Computed values

Calculations on the aqueous oxidation of the Si-Si bond of SiH-Si at a corner of a ten-atom cage cut from silicon and capped with H, as on a (111) face (a cluster model of silicon) by peracetic acid with HF (3 further explicit waters, etchant at 1 mol/L, its parts already together, multistep oxidation) with ωB97M-V/SMD//B3LYP-D4 (remark: this method missed its lab check; the change with temperature is unreliable) yield an activation free energy at 80 °C (largest rise from the reactants or any earlier minimum) of 128.7 kJ mol⁻¹ and a base-10 logarithm of the per-bond Eyring rate in s⁻¹ at 80 °C and a pre-associated etchant concentration of 1 mol L⁻¹ of -6.2.

Calculations on Si–N bond cleavage by H3PO4 together with H3O⁺ in the silicon nitride cluster model Si(NHSiH3)2(NH2)-NH2 in aqueous solution (3 further explicit waters, etchant at 1 mol/L, its parts already together, associative path) with ωB97M-V/SMD//B3LYP-D4 (remark: this method missed its lab check; the change with temperature is unreliable; ωB97M-V's Si-N barriers are far below those from measured etch rates) yield an activation free energy at 80 °C (largest rise from the reactants or any earlier minimum) of 23.8 kJ mol⁻¹, a base-10 logarithm of the per-bond Eyring rate in s⁻¹ at 80 °C and a pre-associated etchant concentration of 1 mol L⁻¹ of 9.3, an activation free energy at 160 °C (largest rise from the reactants or any earlier minimum) of 22.4 kJ mol⁻¹ and a base-10 logarithm of the per-bond Eyring rate in s⁻¹ at 160 °C and a pre-associated etchant concentration of 1 mol L⁻¹ of 10.3.

Calculations on the NH3-assisted oxidation by H2O2 in water of the Ge-Si bond in a Ge(OH)3-SiH3 cluster representing SiGe (3 further explicit waters, etchant at 1 mol/L, its parts already together, multistep oxidation) with ωB97M-V/SMD//B3LYP-D4 (remark: this method missed its lab check; the change with temperature is unreliable; ωB97M-V's barriers for Ge and SiGe are far above those from measured etch rates) yield an activation free energy at 80 °C (largest rise from the reactants or any earlier minimum) of 64.3 kJ mol⁻¹ and a base-10 logarithm of the per-bond Eyring rate in s⁻¹ at 80 °C and a pre-associated etchant concentration of 1 mol L⁻¹ of 3.4.

Calculations on Si–O bond cleavage in Si(OH)3-OTi(OH)3 (titanium silicate cluster model) by OH⁻ in aqueous solution (3 further explicit waters, etchant at 1 mol/L, associative path) with ωB97M-V/SMD//B3LYP-D4 (remark: this method missed its lab check; the change with temperature is unreliable; the metal has fewer neighbors than in many solids, so may react far more easily than its film; the metal may hold too few waters; forms with a further bridge, which can be much lower, were left out) yield an activation free energy at 80 °C (largest rise from the reactants or any earlier minimum) of 61.2 kJ mol⁻¹ and a log10(k_Eyring/s⁻¹) per bond at 80 °C with 1 mol/L etchant of 3.8.

With ωB97M-V/SMD//B3LYP-D4, we obtain for aqueous-phase scission of the silicon–oxygen bond in Si(OH)2F-OSiH3 (a molecular model for SiO2) by HF (2 further explicit waters, etchant at 1 mol/L, associative path) (remark: this method missed its lab check; the change with temperature is unreliable) an activation free energy at 80 °C (largest rise from the reactants or any earlier minimum) of 57.1 kJ mol⁻¹ and a log10(k_Eyring/s⁻¹) per bond at 80 °C with 1 mol/L etchant of 4.4.

Calculations on the aqueous cleavage of the Al-N bond of Al(OH)2(H2O)-NHAl(OH)2(H2O) (a cluster model of AlN) by water (helped by NH3) (3 further explicit waters, etchant at 1 mol/L, hydrolysis) with ωB97M-V/SMD//B3LYP-D4 (remark: this method missed its lab check; the change with temperature is unreliable; the metal has fewer neighbors than in many solids, so may react far more easily than its film; the metal may hold too few waters; ωB97M-V's barriers on metals are below measured ones; forms with a further bridge, which can be much lower, were left out) yield an activation free energy at 80 °C (largest rise from the reactants or any earlier minimum) of 47.8 kJ mol⁻¹ and a log10(k_Eyring/s⁻¹) per bond at 80 °C with 1 mol/L etchant of 5.8.

Calculations on the aqueous cleavage of the Ge-Ge bond of GeH-Ge at a corner of a ten-atom cage cut from germanium and capped with H, as on a (111) face (a cluster model of germanium) by water (3 further explicit waters, in pure water, direct path with no adduct) with ωB97M-V/SMD//B3LYP-D4 (remark: this method missed its lab check; the change with temperature is unreliable; rough, as its top isn't a saddle; ωB97M-V's barriers for Ge and SiGe are far above those from measured etch rates) yield an activation free energy at 80 °C (largest rise from the reactants or any earlier minimum) of 170.9 kJ mol⁻¹, a log10 of the Eyring rate constant per bond (s⁻¹) in pure water at 80 °C of -12.4, an activation free energy at 160 °C (largest rise from the reactants or any earlier minimum) of 184.0 kJ mol⁻¹ and a log10 of the Eyring rate constant per bond (s⁻¹) in pure water at 160 °C of -9.2.

With ωB97M-V/SMD//B3LYP-D4, we obtain for the Si-N cleavage reaction in the SiN_x wet etch by aqueous H3PO4 (model cluster Si(NH2)2(OH)-NHSiH3) (4 further explicit waters, etchant at 1 mol/L, associative path) (remark: this method missed its lab check; the change with temperature is unreliable; probably overstates the barrier, as another protonated group would leave first; ωB97M-V's Si-N barriers are far below those from measured etch rates) an activation free energy at 80 °C (largest rise from the reactants or any earlier minimum) of 38.3 kJ mol⁻¹, a log10(k_Eyring/s⁻¹) per bond at 80 °C with 1 mol/L etchant of 7.2, an activation free energy at 160 °C (largest rise from the reactants or any earlier minimum) of 41.4 kJ mol⁻¹ and a log10(k_Eyring/s⁻¹) per bond at 160 °C with 1 mol/L etchant of 8.0.

Calculations on cleavage of the Si(OH)-Si back bond (the Si-Si bond) by aqueous OH⁻ and N(CH3)4⁺ at a corner of a ten-atom Si cluster capped with H, representing a Si(111) face (3 further explicit waters, etchant at 1 mol/L, its parts already together, direct path with no adduct) with ωB97M-V/SMD//B3LYP-D4 (remark: this method missed its lab check; the change with temperature is unreliable; a lower path may exist) yield an activation free energy at 80 °C (largest rise from the reactants or any earlier minimum) of 69.5 kJ mol⁻¹ and a base-10 logarithm of the per-bond Eyring rate in s⁻¹ at 80 °C and a pre-associated etchant concentration of 1 mol L⁻¹ of 2.6.

With ωB97M-V/SMD//B3LYP-D4, we obtain for the cleavage of the Si–N bond in the silicon nitride model cluster Si(NHSiH3)(NH2)2-NHSiH3 by aqueous HF2⁻ in the presence of NH4⁺ (3 further explicit waters, etchant at 1 mol/L, its parts already together, associative path) (remark: this method missed its lab check; the change with temperature is unreliable; probably overstates the barrier, as another protonated group would leave first; ωB97M-V's Si-N barriers are far below those from measured etch rates) an activation free energy at 80 °C (largest rise from the reactants or any earlier minimum) of 46.1 kJ mol⁻¹ and a base-10 logarithm of the per-bond Eyring rate in s⁻¹ at 80 °C and a pre-associated etchant concentration of 1 mol L⁻¹ of 6.0.

Calculations on the aqueous cleavage of the Si-H bond of Si(OH)-H on an edge of a ten-atom cage cut from silicon and capped with H, as on a (100) face (a cluster model of silicon) by OH⁻ with N(CH3)4⁺ (3 further explicit waters, etchant at 1 mol/L, its parts already together, associative path) with ωB97M-V/SMD//B3LYP-D4 (remark: this method missed its lab check; the change with temperature is unreliable) yield an activation free energy at 80 °C (largest rise from the reactants or any earlier minimum) of 47.7 kJ mol⁻¹ and a base-10 logarithm of the per-bond Eyring rate in s⁻¹ at 80 °C and a pre-associated etchant concentration of 1 mol L⁻¹ of 5.8.

Calculations on the aqueous cleavage of the Si-Ge bond of SiH(GeH3)2-GeH3 (a cluster model of SiGe) by HF2⁻ with NH4⁺ (3 further explicit waters, etchant at 1 mol/L, its parts already together, associative path) with ωB97M-V/SMD//B3LYP-D4 (remark: this method missed its lab check; the change with temperature is unreliable; ωB97M-V's barriers for Ge and SiGe are far above those from measured etch rates) yield an activation free energy at 80 °C (largest rise from the reactants or any earlier minimum) of 106.1 kJ mol⁻¹ and a base-10 logarithm of the per-bond Eyring rate in s⁻¹ at 80 °C and a pre-associated etchant concentration of 1 mol L⁻¹ of -2.8.

With ωB97M-V/SMD//B3LYP-D4, we obtain for aqueous-phase scission of the scandium–nitrogen bond in ScF2(H2O)-NHSc(OH)2(H2O) (a molecular model for ScN) by HF (3 further explicit waters, etchant at 1 mol/L, a path on which the metal first binds the new group) (remark: this method missed its lab check; the change with temperature is unreliable; the metal has fewer neighbors than in many solids, so may react far more easily than its film; the metal may hold too few waters; ωB97M-V's barriers on metals are below measured ones; forms with a further bridge, which can be much lower, were left out) an activation free energy at 80 °C (largest rise from the reactants or any earlier minimum) of 56.0 kJ mol⁻¹ and a log10(k_Eyring/s⁻¹) per bond at 80 °C with 1 mol/L etchant of 4.6.

Calculations on the oxidation reaction between H2O2(aq) and the silicon-carbon bond of Si(OSiH3)2(OH)-CH3 (cluster representation of a low-permittivity organosilicate) (3 further explicit waters, etchant at 1 mol/L, multistep oxidation) with ωB97M-V/SMD//B3LYP-D4 (remark: this method missed its lab check; the change with temperature is unreliable; probably too high, as this functional overestimates saddles with a long O-O bond) yield an activation free energy at 80 °C (largest rise from the reactants or any earlier minimum) of 186.4 kJ mol⁻¹ and a log10(k_Eyring/s⁻¹) per bond at 80 °C with 1 mol/L etchant of -14.7.

With ωB97M-V/SMD//B3LYP-D4, we obtain for aqueous HF/HCl etching of the Si-O bond of Si(OH)F2-OH (3 further explicit waters, etchant at 1 mol/L, its parts already together, associative path) (remark: this method missed its lab check; the change with temperature is unreliable) an activation free energy at 80 °C (largest rise from the reactants or any earlier minimum) of 49.6 kJ mol⁻¹ and a base-10 logarithm of the per-bond Eyring rate in s⁻¹ at 80 °C and a pre-associated etchant concentration of 1 mol L⁻¹ of 5.5.

With ωB97M-V/SMD//B3LYP-D4, we obtain for the aqueous cleavage of the Si-C bond of SiF3-CH=CH2 (a cluster model of a low-k film, as made or after a plasma) by water (3 further explicit waters, in pure water, associative path) (remark: this method missed its lab check; the change with temperature is unreliable) an activation free energy at 80 °C (largest rise from the reactants or any earlier minimum) of 127.2 kJ mol⁻¹, a log10 of the Eyring rate constant per bond (s⁻¹) in pure water at 80 °C of -6.0, an activation free energy at 160 °C (largest rise from the reactants or any earlier minimum) of 140.9 kJ mol⁻¹ and a log10 of the Eyring rate constant per bond (s⁻¹) in pure water at 160 °C of -4.0.